{"formula": "InGeSbTe₄", "sg": "I4̄m2", "xc": "LDA", "electronic density of states near the Fermi level (within about 0.2 eV) [states/eV per atom]": 0.428}
{"formula": "InH₂F", "sg": "P4/mmm", "case": "(001) in-plane biaxial strain of -1.5%", "xc": "PBEsol", "electronic density of states near the Fermi level (within about 0.2 eV) [states/eV per atom]": 0.066, "energy difference ΔE with respect to the unstrained lattice [meV per atom]": 2.865, "⟨σ∥⟩ (tension positive) [GPa]": -2.076}
{"formula": "NbTiSiGe", "sg": "Pmmm", "case": "at p = 5 GPa", "xc": "WC", "electronic density of states near the Fermi level (within about 0.2 eV) [states/eV per atom]": 0.595, "mean Fermi speed [10⁵ m/s]": 4.648}
{"formula": "NbWO₄", "sg": "Cmmm", "case": "-2.4% strain along [100], no Poisson relaxation", "xc": "r2SCAN", "remark": "doubtful: the average over energy may be far from the value at the Fermi level itself, and can even change the other way", "electronic density of states near the Fermi level (within about 0.2 eV) [states/eV per atom]": 0.467}